DFT results

Q: What does DFT-PBEsol give for a (001) slab of ordered Mg0.6Zn0.4O (Immm, #71) (film 7.5 angstroms in thickness)?
A: The E_surf is 2.19 J m-2.

Task: estimate the DFT (r2SCAN) result for a (110) slab of pyrite-type ruthenium dioxide (film 3.4 angstroms in thickness).
Answer: E_surf 1.63 J m-2

Q: What does DFT-PBEsol give for a (11-20) slab of ZrHfCN (R3m, #160) (film 9.8 angstroms in thickness) (remark: doubtful: it includes the strain energy of another functional's geometry)?
A: The E_surf is 3.48 J m-2.

Task: estimate the PET-OMat-S (machine-learned potential) result for a (11-20) slab of CoMn (P-6m2, #187) (film 7.3 angstroms in thickness).
Answer: E_surf 2.77 J m-2

Q: What does DFT-PBEsol give for a (100) slab of Ni2Pt (Immm, #71) (film 4.0 angstroms in thickness) (remark: doubtful: it includes the strain energy of another functional's geometry)?
A: The E_surf is 2.47 J m-2.

Task: estimate the WC result for the (110) surface of B2 RuAl (Pm-3m) (4.2 Å film) (remark: doubtful: it includes the strain energy of another functional's geometry).
Answer: E_surf 2.64 J m-2

Task: estimate the PBEsol+U result for a (001) slab of ordered Hf0.5Ti0.5O2 (P21, #4) (film 10.1 angstroms in thickness) (remark: doubtful: it includes the strain energy of another functional's geometry).
Answer: E_surf 2.57 J m-2

Task: estimate the PET-OMat-S (machine-learned potential) result for a (100) slab of Pb4TeSSe2 (I4/mmm, #139) (film 6.2 angstroms in thickness).
Answer: E_surf 0.08 J m-2

Task: estimate the MEAM (force field) result for a (110) slab of B2 PdAl (Pm-3m, #221) (film 6.5 angstroms in thickness).
Answer: E_surf 1.48 J m-2

Task: estimate the WC result for the (0001) surface of CoNi3 (P63/mmc) (8.0 Å film) (remark: doubtful: it includes the strain energy of another functional's geometry).
Answer: E_surf 2.25 J m-2

Task: estimate the PET-OMAD-S (machine-learned potential) result for a (001) slab of rutile tungsten dioxide (film 4.0 angstroms in thickness).
Answer: E_surf 1.99 J m-2

Task: estimate the vdW-DF2 result for the (010) surface of TiNbSi2 (Immm) (4.5 Å film) (remark: doubtful: it includes the strain energy of another functional's geometry).
Answer: E_surf 0.93 J m-2

Q: What does DFT-PBE give for a (11-20) slab of Al2Ga3As2Sb3 (R3m, #160) (film 8.5 angstroms in thickness)?
A: The E_surf is 0.47 J m-2.

Task: estimate the DFT-PBEsol result for a (10-10) slab of delta′-niobium nitride (P63/mmc, #194) (film 10.3 angstroms in thickness) (remark: doubtful: it includes the strain energy of another functional's geometry).
Answer: E_surf 2.75 J m-2

Task: estimate the DFT-PBE result for a (11-20) slab of ScTlCaN2 (R3m, #160) (film 5.1 angstroms in thickness) (remark: doubtful: it includes the strain energy of another functional's geometry).
Answer: E_surf 1.23 J m-2

Task: estimate the DFT-PBE result for a (11-20) slab of Si3CGe2 (P3m1, #156) (film 7.3 angstroms in thickness) (remark: doubtful: it includes the strain energy of another functional's geometry).
Answer: E_surf 0.51 J m-2